At the r2SCAN+rVV10 level, the tetragonal polymorph of HfO2 (P42/nmc) with 6.25% of its cation sites taken by Y and 6.25% by Nb (stress-free, one quasi-random Hf28Y2Nb2O64 cell) (remark: not checked against measurements) shows a shortest edge of the pseudocubic cell of 5.065 Å, a middle edge of the pseudocubic cell of 5.077 Å and a longest edge of the pseudocubic cell of 5.185 Å.
At the r2SCAN+rVV10 level, polar orthorhombic (Pca21) ZrO2 with Gd on 6.25% of the cation sites and compensating vacancies on 1.56% of the O sites (clamped to the polar phase's (111) plane at 0% biaxial strain, in its own lowest orientation, one quasi-random Zr30Gd2O63 cell) (remark: not checked against measurements) shows a shortest edge of the pseudocubic cell of 5.096 Å, a middle edge of the pseudocubic cell of 5.128 Å and a longest edge of the pseudocubic cell of 5.275 Å.
According to DFT (PBEsol), tetragonal (P42/nmc) HfO2 with Si on 6.25% of the cation sites (clamped to the polar phase's (001) plane at +2% biaxial strain, in its own lowest orientation, one quasi-random Hf30Si2O64 cell) (remark: not checked against measurements; the tetragonal cell is distorted, and is tetragonal only on average) has a shortest edge of the pseudocubic cell of 5.004 Å, a middle edge of the pseudocubic cell of 5.087 Å and a longest edge of the pseudocubic cell of 5.370 Å.
At the DFT (r2SCAN) level, monoclinic P21/c HfO2 with 3.12% cation-site Ca doping and 1.56% of O sites vacant for charge compensation (clamped to the polar phase's (001) plane at 0% biaxial strain, in its own lowest orientation, one quasi-random Hf31CaO63 cell) (remark: not checked against measurements) shows a shortest edge of the pseudocubic cell of 5.034 Å, a middle edge of the pseudocubic cell of 5.251 Å and a longest edge of the pseudocubic cell of 5.290 Å.
According to DFT (r2SCAN), tetragonal ZrO2:Ce (P42/nmc, Ce at 18.8% of cations) (stress-free, one quasi-random Zr26Ce6O64 cell) has a shortest edge of the pseudocubic cell of 5.161 Å, a middle edge of the pseudocubic cell of 5.163 Å and a longest edge of the pseudocubic cell of 5.274 Å.
According to r2SCAN+rVV10, P42/nmc tetragonal Hf0.5Zr0.5O2, Cd on 3.12% of cation sites, compensating O vacancies on 1.56% of O sites (stress-free, one quasi-random Zr16Hf15CdO63 cell) (remark: not checked against measurements) has a shortest edge of the pseudocubic cell of 5.073 Å, a middle edge of the pseudocubic cell of 5.073 Å and a longest edge of the pseudocubic cell of 5.181 Å.
According to r2SCAN+rVV10, titanium-doped ZrO2 in the polar Pca2_1 phase, Ti on 6.25% of cation sites (clamped to the polar phase's (001) plane at +1% biaxial strain, in its own lowest orientation, one quasi-random Zr30Ti2O64 cell) (remark: not checked against measurements) has a shortest edge of the pseudocubic cell of 5.020 Å, a middle edge of the pseudocubic cell of 5.091 Å and a longest edge of the pseudocubic cell of 5.317 Å.
At the DFT (PBEsol) level, antipolar orthorhombic (Pbca) HfO2 with Mg on 3.12% of the cation sites and compensating vacancies on 1.56% of the O sites (clamped to the polar phase's (111) plane at -1% biaxial strain, in its own lowest orientation, one quasi-random Hf31MgO63 cell) (remark: not checked against measurements) shows a shortest edge of the pseudocubic cell of 4.981 Å, a middle edge of the pseudocubic cell of 5.038 Å and a longest edge of the pseudocubic cell of 5.201 Å.